Calculated properties

| Compound | Symmetry | Method | Result |
|---|---|---|---|
| ScAlTeO6 | P-31c | r2SCAN | nearest neighbours (Al–O) 1.90 Å; nearest neighbours (Te–O) 1.92 Å; nearest neighbours (Sc–O) 2.15 Å |
| VAsO2 | C2/m | r²SCAN+U | nearest neighbours (V–O) 2.00 Å; nearest neighbours (As–O) 2.11 Å |
| Cu5F8 | #12 | r²SCAN+U | nearest neighbours (Cu–F) 1.91 Å |
| GaZn3Mg4Ba2 | #115 | r2SCAN | nearest neighbours (Mg–Zn) 2.78 Å; nearest neighbours (Mg–Ga) 2.80 Å; nearest neighbours (Ba–Zn) 3.57 Å |
| ZnRhMnCr | #216 | r2SCAN | nearest neighbours (Cr–Mn) 2.62 Å; nearest neighbours (Cr–Zn) 2.62 Å; nearest neighbours (Mn–Rh) 2.62 Å |
| PtCo2Se6 | #12 | r²SCAN+rVV10 | nearest neighbours (Co–Se) 2.34 Å; nearest neighbours (Pt–Se) 2.48 Å |
| Au4PdBa7 | #8 | r2SCAN | nearest neighbours (Ba–Pd) 3.17 Å; nearest neighbours (Ba–Au) 3.25 Å |
| Pt6Pd3Ca2Sr | #166 | r2SCAN | nearest neighbours (Pd–Pt) 2.67 Å; nearest neighbours (Ca–Pt) 3.08 Å; nearest neighbours (Sr–Pd) 3.11 Å |
| Y2CeNa3S6 | #12 | r2SCAN | nearest neighbours (Y–S) 2.76 Å; nearest neighbours (Ce–S) 2.84 Å; nearest neighbours (Na–S) 2.88 Å |
| InPd6Ge | #123 | r2SCAN | nearest neighbours (Pd–Ge) 2.73 Å; nearest neighbours (Pd–Pd) 2.73 Å; nearest neighbours (Pd–In) 2.80 Å |
| InTiHf2 | #123 | r2SCAN | nearest neighbours (Hf–Ti) 2.96 Å; nearest neighbours (Hf–In) 3.05 Å |
| Zr3CN2 | #15 | r2SCAN | nearest neighbours (Zr–C) 2.29 Å; nearest neighbours (Zr–N) 2.30 Å |
| C15H9BrClN2O3Re | #2 | r²SCAN+rVV10 | nearest neighbours (Re–Br) 2.64 Å |
| La2Te4SO14 | #2 | r2SCAN | nearest neighbours (S–O) 1.47 Å; nearest neighbours (Te–O) 1.84 Å; nearest neighbours (La–O) 2.30 Å |
| Au3Pt | #187 | r2SCAN | nearest neighbours (Au–Au) 2.84 Å; nearest neighbours (Pt–Pt) 2.84 Å |
| AgMg2Nd | #225 | r2SCAN | nearest neighbours (Mg–Ag) 3.09 Å; nearest neighbours (Nd–Mg) 3.09 Å |
| MoAgKCl6 | #163 | r²SCAN+U+rVV10 | nearest neighbours (Mo–Cl) 2.41 Å; nearest neighbours (Ag–Cl) 2.72 Å; nearest neighbours (K–Cl) 3.05 Å |
| UNiRbS3 | #63 | r2SCAN | nearest neighbours (Ni–S) 2.27 Å; nearest neighbours (U–S) 2.67 Å; nearest neighbours (Rb–S) 3.37 Å |
| ZnHfN2 | I-42d | r2SCAN | nearest neighbours (Hf–N) 2.05 Å; nearest neighbours (Zn–N) 2.07 Å |
| AgPt3Pd4 | #12 | r2SCAN | nearest neighbours (Pd–Pt) 2.75 Å; nearest neighbours (Pt–Pt) 2.75 Å; nearest neighbours (Pd–Ag) 2.77 Å |
| AuGe2S2 | #12 | r²SCAN+rVV10 | nearest neighbours (Ge–S) 2.24 Å; nearest neighbours (Au–Ge) 2.49 Å |
| Cd4RbAsP2 | #166 | r²SCAN+rVV10 | nearest neighbours (Cd–P) 2.57 Å; nearest neighbours (Cd–As) 2.80 Å; nearest neighbours (Rb–P) 3.47 Å |
| VGaZnO4 | #12 | r²SCAN+U | nearest neighbours (Zn–O) 1.97 Å; nearest neighbours (Ga–O) 1.98 Å; nearest neighbours (V–O) 2.00 Å |
| Ca3Y4S8 | C2/m | r2SCAN | nearest neighbours (Y–S) 2.72 Å; nearest neighbours (Ca–S) 2.79 Å |